Calculated properties

According to PBEsol on HSE06 geometries, a defect pair of a Ta dopant on a Hf site and a Mg dopant on a Hf site in ferroelectric orthorhombic HfO2 (charge 0, spin 1/2, about C1 symmetry, nucleus: O with 3 Hf at 2.01 to 2.22 Å, 2.58 Å from the atom with the most spin) (remark: this charge is never the stable one; the electron may be partly the host's own) has an isotropic ¹⁷O hyperfine constant A_iso of -8.98 MHz, a ¹⁷O anisotropic HFCC A_aniso (A∥ = A_iso + 2A_aniso) of -17.2 MHz, an oxygen-17 quadrupole coupling constant (QCC) of 1.76 MHz and a N↑ − N↓ in the atom's Voronoi cell of 0.108 electrons. At the HSE06 level, a defect pair of a Zn dopant on an Al site and a La dopant on an Al site in alpha-Al2O3 (space group R-3c, #167) (charge 0, spin 1/2, about C1 symmetry, nucleus: O with 3 Al at 1.85 to 1.97 Å, with the most spin) shows an oxygen-17 hyperfine interaction tensor eigenvalue closest to zero of 26.2 MHz, an intermediate-magnitude principal value of the ¹⁷O hyperfine tensor of 26.5 MHz, a ¹⁷O HFC principal value A_ii (greatest in magnitude) of -246 MHz and a core-polarization contribution to the ¹⁷O isotropic hyperfine coupling constant of 76.7 MHz. At the CCSD(T)//ωB97X-D3(BJ) level, gaseous ScCl2(NEtMe) (name: dichloro(ethylmethylamido)scandium) (remark: not checked against measurements) shows an ionization energy without geometry relaxation of 8.89 eV, an adiabatic IE with rearrangement upon ionization of 8.00 eV, an E(neutral) − E(anion) with both at the neutral equilibrium geometry of 0.81 eV, an adiabatic electron affinity of 1.03 eV and a vertical detachment energy of the anion of 1.24 eV. According to RPBE//rev-vdW-DF2, adsorbed SiH3N(CH3)2 on Si-terminated NbSi2(10-12) carrying 9.1 pre-adsorbed Cl per nm² (in-plane cell area 1.53 nm²) (remark: the layer has a lower arrangement that the search missed; the search may have missed a lower arrangement of the layer; may include a further rebuilding of the surface; a rough estimate, and no saddle; the path's top lies elsewhere) has a penetration barrier through the adlayer, relative to the gas-phase molecule of 1.81 eV. At the harmonic transition-state theory on RPBE//rev-vdW-DF2 level, the surface reaction C6H6* → CHCHCHCHCHCH* over Ir(100) shows a log10 of the forward rate constant in s⁻¹ at 200 °C of -3.3, a log10 of the forward rate constant in s⁻¹ at 300 °C of -0.5, a log10 of the forward rate constant in s⁻¹ at 400 °C of 1.5, a log10(k_rev/s⁻¹) at 300 °C of 2.1 and a base-10 logarithm of the reactive sticking coefficient at 300 °C of -5.5. At the PBEsol ΔSCF on r2SCAN+rVV10 geometries level, an F atom (bonded to C, and to Ru of the surface) of intact adsorbed CH2F2 on 0.25 ML O(hcp)/Ru(0001)-(2×2) (adsorption density 0.99 nm⁻²) (remark: its lab check passed, but had no case like this) shows a F 1s core-level binding energy relative to E_F (calibrated against one experimental peak) of 686.74 eV. According to ωB97X-D3(BJ), gaseous WF6(thf)⁻ (doublet, in loosely held pieces, anion of: hexafluoro(tetrahydrofuran)tungsten) has a net atomic charge of tungsten in the Hirshfeld scheme of 0.70 e, a least positive fluorine partial atomic charge (Hirshfeld) of -0.29 e, a maximum Hirshfeld partial charge among the F atoms of -0.25 e, a Hirshfeld ρ_s(W) of 0.78, a lowest Hirshfeld spin population on a single F atom of 0.02 and a maximum Hirshfeld spin population ρ_s(F) of 0.06. At the r²SCAN level, an O atom (bonded to 3 Ga; 2.92 Å from the defect) at interstitial H (charge -1; as H on metal; nearest metals Ga at 1.5 Å, Ga at 2.7 Å, Ga at 2.9 Å, In at 3.2 Å and Ga at 3.3 Å) in amorphous In-Ga oxide (In:Ga = 1:5) (remark: not checked against measurements; a learned potential made the glass; usually not the lowest form at this charge; includes a lasting rearrangement of the glass; without the cell's charged background, about 0.2 eV higher per unit of positive charge; with the core hole its sign may differ) shows an O 1s binding energy shift in the initial-state approximation, relative to the O mean in the pristine film of 0.22 eV and an initial-state O 1s core-level shift (CLS) from the same atom's binding energy in the pristine structure of 0.19 eV. According to PBEsol, the W (833) surface (space group Im-3m, #229) (unreconstructed (211) vicinal) (remark: not checked against measurements) has a specific surface energy of 4.0 J m⁻². As measured, W (bcc, Im-3m) has a mean surface energy of 2.8 J/m². At the r²SCAN level, an O atom (bonded to 3 In and 1 Ga; 3.12 Å from the defect) at an O vacancy (charge 0; the missing O was bonded to 2 In and 1 Ga; nearest metals Ga at 1.6 Å, In at 2.0 Å, In at 2.6 Å, In at 3.1 Å and In at 3.4 Å) in a-InGaO (In:Ga = 2:1) (remark: such values missed their lab check; a learned potential made the glass) shows a ¹⁷O quadrupole coupling C_Q (eQV_zz/h) of 3.01 MHz and an EFG tensor asymmetry of 0.74. According to r2SCAN+rVV10, Pt adatom on freestanding monolayer 1T-SnSe2 has a most stable charge state for E_F at midgap of 0.00 e. At the r²SCAN level, H interstitial in 1:2:4 (Al:Sn:Zn) amorphous Al-Sn-Zn oxide (remark: a learned potential made the glass; not checked against measurements) shows a standard deviation over sites of the lowest single-hop barrier for proton transfer to another O, charge +1 of 0.24 eV. According to HSE06 on r2SCAN+rVV10 geometries, an SnS-type monolayer of SnSiSe2 (Si and Se above, Sn and Se below) (uniform polarization reversal at fixed lattice) (remark: not checked against measurements; not at this method's own saddle) has an E_barrier (polarization switching) of 633.97 meV per 4-atom cell. At the RPBE on r2SCAN geometries level, a Pd dopant on a Ta site in TaN (space group P-6m2, #187) (rich limits from the elemental reference phases or the onset of spontaneous vacancy formation, neglecting secondary compound phases) (remark: not checked against measurements) shows a solution energy of Pd under Ta-rich conditions, relative to bulk Pd of 3.69 eV and a solution energy of Pd under N-rich conditions, relative to bulk Pd of 1.80 eV. At the r²SCAN level, interstitial C paired with Ir substituting for Cu in Cu (space group Fm-3m, #225) (periodic simulation cell of 108 sites) (remark: not checked against measurements; only an order of magnitude, with no vibrational entropy) shows a common logarithm of the equilibrium pair formation constant at 100 °C (pairs over the product of unbound solutes, each normalised per host atom, at infinite dilution) of 7.5 and a common logarithm of the equilibrium pair formation constant at 400 °C (pairs over the product of unbound solutes, each normalised per host atom, at infinite dilution) of 4.5. According to r2SCAN on r2SCAN+rVV10 geometries, a surface O atom (bonded to 2 Ga, and to Hf of the adsorbate; 0.1 Å below the adsorbate-free surface's top heavy atom) beside the adsorbed product of the step Hf(NMe2)4 → Hf(NMe2)3* + NMe2* on clean β-Ga2O3(010) surface (adsorption density 0.73 nm⁻²) (remark: the surface is metastable, as it has a lower form; the product may have lower forms) has a ground-state Bader charge of O of -1.31 e and a Q_Bader of O (final state, incl. core-hole charge) of -0.80 e. At the r²SCAN level, amorphous gallium zinc oxide (1:1 Ga:Zn) with one O replaced by F (charge -1, as a fluoride ion, with two electrons trapped near it, with F bonded to Zn at 2.03 Å, Ga at 2.11 Å, Ga at 2.27 Å) (remark: a learned potential made the glass; the ion has left its site, so it's more like an interstitial near a neutral vacancy) shows a highest harmonic wavenumber of the defect with the host atoms frozen of 350 cm^-1 and a Bader partial charge on that fluorine of -0.81 e. At the G0W0 from r2SCAN + r2SCAN+rVV10 relaxation energies level, an Ir dopant on a Ge site in cristobalite-like GeSe2 (space group I-42d, #122) (remark: spin-orbit coupling matters here, and is left out; less sure for a partly filled d or f shell; a charge may not be stable; not converged with the cell's size; not checked against measurements) shows a (-/2-) CTL above the VBM of 2.02 eV and a (2-/3-) CTL above the VBM of 2.22 eV. At the HSE06 on r2SCAN geometries level, an H atom (neighbours In at 1.92 Å (which has 5 O), In at 2.14 Å (6 O); nearest O at 2.52 and 2.58 Å) at an O vacancy holding one H (charge +1; as H on metal; the missing O was bonded to 3 In and 1 Ga; nearest metals In at 2.1 Å, Ga at 2.2 Å, In at 2.2 Å, In at 2.5 Å and In at 3.4 Å) in a-InGaO (In:Ga = 3:1) (remark: such values missed their lab check, which had only other elements; a learned potential made the glass) shows a NQCC C_Q for ²H of 0.030 MHz and an EFG tensor asymmetry of 0.62. At the r2SCAN + one-dimensional multiphonon theory with HSE06 coupling level, Cu on Al's site in rhombohedral LaAlO3 (space group R-3c) (net spin 2 μB at charge 0 and 1 μB at charge -1) (remark: from an extrapolated curve; other routes probably dominate; such values missed their lab check badly, and real capture can be far faster) shows a direct multiphonon electron capture cross-section at room temperature, charge state 0 of 1.5e-24 cm². At the rev-vdW-DF2 level, the transition state for S penetration into the Rh(100) surface (areal density 1.7 S nm⁻², hop between the lowest-energy on-surface site and the lowest-energy site 2.15–4.3 Å beneath the surface) (remark: the saddle leads to a state with a displaced host atom) shows a height h of S above the top atoms of the bare surface of -1.59 Å, a distance from the sulfur atom to its nearest rhodium neighbor of 2.24 Å and a QTAIM charge of S of -0.21 e. According to LAK on r2SCAN geometries, an In atom (bonded to 6 O; 3.95 Å from the defect) at an O vacancy holding one H (charge +1; as H on metal; the missing O was bonded to 3 Ga; nearest metals Ga at 1.7 Å, Ga at 1.9 Å, Ga at 2.4 Å, Ga at 3.6 Å and Ga at 3.8 Å) in amorphous multicomponent oxide with In, Ga and Zn cations in a mole ratio of 1:4:1 (remark: such values missed their lab check, which had only other elements; a learned potential made the glass) has a quadrupole coupling constant C_Q of ¹¹⁵In of 194 MHz. According to ωB97M-V/SMD//B3LYP-D4, the first transition state in the aqueous cleavage of the Si-O bond of Si(CH3)(OH)2-OSiH3 (a cluster model of a low-k organosilicate) by HF (no further explicit waters, etchant at 1 mol/L, associative path; at this point: Si-F forms and H transfer) has a Wiberg bond index of the Si–O bond to the leaving group of 0.69, a q_IAO(central Si) of 1.84 e, an IAO charge q(O) of the leaving atom of -1.03 e and a Wiberg bond index of the forming Si–F bond of 0.20. At the r²SCAN level, an O atom (bonded to 4 In; 2.83 Å from the defect) at interstitial H (charge +1; as a hydroxyl; nearest metals Zn at 2.4 Å, In at 2.6 Å, In at 2.8 Å, In at 2.8 Å and In at 3.4 Å) in a-InZnO (In:Zn = 2:1) (remark: not checked against measurements; a learned potential made the glass; includes a lasting rearrangement of the glass; without the cell's charged background, about 0.2 eV higher per unit of positive charge; with the core hole its sign may differ) shows an O 1s binding energy shift in the initial-state approximation, relative to the O mean in the pristine film of 0.56 eV and an initial-state O 1s core-level shift (CLS) from the same atom's binding energy in the pristine structure of -0.12 eV.